formula, space group, system, functional, remark, result
Ru₂CuAl₃, Cmmm, "(010) surface plane, 18.7 Å thin film", HSE, -, N(E) within ~0.2 eV of EF 0.252 states/eV per atom
Pt₂AuAg₈, C2/m, "(001) surface plane, 18.3 Å thin film", rMS-RPBEl, -, N(E) within ~0.2 eV of EF 0.327 states/eV per atom
YNb2B6, P6/mmm, "(10-10) surface, 18.8 Å film", r²SCAN, -, N(E) within ~0.2 eV of EF 0.234 states/eV per atom
PdAu2Sn4, C2/m, -, GGA-PBEsol, -, N(E) within ~0.2 eV of EF 0.338 states/eV per atom; VRH shear modulus G 27.19 GPa; E_VRH 73.56 GPa; Hill-averaged Poisson ratio 0.353; longitudinal wave velocity of the polycrystalline aggregate 3.414 km/s; transverse elastic wave velocity in the polycrystal 1.628 km/s
Hf2N, P-3m1, -, v2-sregTM, -, N(E) within ~0.2 eV of EF 0.756 states/eV per atom; avg. Fermi velocity vF 3.165 10⁵ m/s
β-tungsten, -, "(311) surface plane, 5.9 Å thin film", HSE03, -, N(E) within ~0.2 eV of EF 0.721 states/eV per atom
HfZr₂, Cmcm, "(001) surface plane, 10.1 Å thin film", GAM, -, N(E) within ~0.2 eV of EF 1.496 states/eV per atom
Sr₂CaIr, Pnma, "(010) surface plane, 4.8 Å thin film", GGA-PBEsol, doubtful, N(E) within ~0.2 eV of EF 0.556 states/eV per atom
HfAu₄Ga, Cmmm, "(100) surface plane, 4.9 Å thin film", GGA-PBEsol, -, N(E) within ~0.2 eV of EF 0.650 states/eV per atom
Y₄Ag₂InGa, R3̄m, "(112̄0) surface plane, 10.2 Å thin film", GGA-PBEsol, -, N(E) within ~0.2 eV of EF 0.876 states/eV per atom
TiIrAu, C2/m, "(100) surface plane, 8.7 Å thin film", r²SCAN, -, N(E) within ~0.2 eV of EF 0.906 states/eV per atom
CrNiN₂, I4̄2d, "(110) surface plane, 7.6 Å thin film", DFT-LDA, -, N(E) within ~0.2 eV of EF 0.573 states/eV per atom; spin polarization ratio near the Fermi energy 7.64 %; largest atomic spin magnetic moment 0.358 Bohr magnetons
Na6CdGe2, C2/m, "(010) surface, 10.4 Å film", r2SCAN+SOC, -, N(E) within ~0.2 eV of EF 0.207 states/eV per atom
magnesium silicide, Pnma, "(001) surface plane, 8.0 Å thin film", r²SCAN, -, N(E) within ~0.2 eV of EF 0.143 states/eV per atom
Ti₄AuIn₃, P4/mmm, -, r²SCAN, -, N(E) within ~0.2 eV of EF 0.802 states/eV per atom
MoPtNi₂, I4̄m2, "(100) surface plane, 5.4 Å thin film", HSE, -, N(E) within ~0.2 eV of EF 0.628 states/eV per atom
CaHgSn, P6₃mc, "(101̄0) surface plane, 12.5 Å thin film", r²SCAN, -, N(E) within ~0.2 eV of EF 0.384 states/eV per atom
iridium monosilicide, P2₁/c, -, r2SCAN+rVV10, -, N(E) within ~0.2 eV of EF 0.090 states/eV per atom
RbAgInCl₆, C2, -, DFT-LDA, -, N(E) within ~0.2 eV of EF 0.604 states/eV per atom
MgCe₂Ni₂, P4/mbm, -, GGA-PBEsol, -, N(E) within ~0.2 eV of EF 1.835 states/eV per atom
indium(III) antimonide, -, "(110) film, t ≈ 8 Å, outermost Sb atoms replaced with As", r²SCAN, -, N(E) within ~0.2 eV of EF 1.016 states/eV per atom
tantalum diboride, I4₁/amd, "(110) surface plane, 11.2 Å thin film", GGA-PBEsol, -, N(E) within ~0.2 eV of EF 0.268 states/eV per atom
GeSi₈C, R3m, -, optB88-vdW, -, N(E) within ~0.2 eV of EF 0.053 states/eV per atom
Pd₅Se₂, C2/c, "(001) surface plane, 13.6 Å thin film", optB88-vdW, -, N(E) within ~0.2 eV of EF 0.577 states/eV per atom